Computed values

| Compound | Symmetry | Case | Theory | Remark | Result |
|---|---|---|---|---|---|
| CGeSn2 | P63mc | (10-10) surface, t_film = 13.5 Å | GGA-PBEsol | - | work function 4.60 eV |
| CNVW | R3m | - | PW91 | - | density of states within about 0.4 eV of the Fermi level 0.501 states/eV per atom |
| Pb2SSe | R-3m | neutral Pb interstitial, 28-atom cell, from the pure elements | SevenNet-l3i5 (machine-learned potential) | - | formation energy 2.22 eV |
| LuN3Sc2 | Immm | (010) surface, t_film = 4.6 Å | GGA-PBEsol | - | calculated band gap 0.39 eV |
| Sc2SeTe2 | R3m | sheet, 1 layer | LDA | doubtful | ionization potential 5.49 eV |
| BNi2 | I4/mcm | (101) surface, t_film = 4.8 Å | GGA-PBEsol | - | surface energy 2.63 J/m² |
| HfO2 | P42/nmc | (100) surface, t_film = 8.9 Å | r²SCAN | - | surface energy 1.72 J/m² |
| Co2NTa4 | Fd-3m | neutral cobalt vacancy defect, supercell of 28 atoms | GGA-PBE | - | density of states within about 0.4 eV of the Fermi level 0.925 states/eV per atom; spin polarisation near the Fermi level -1.04 %; net spin moment of the cell 1.007 μB; largest spin moment on one atom 0.422 μB |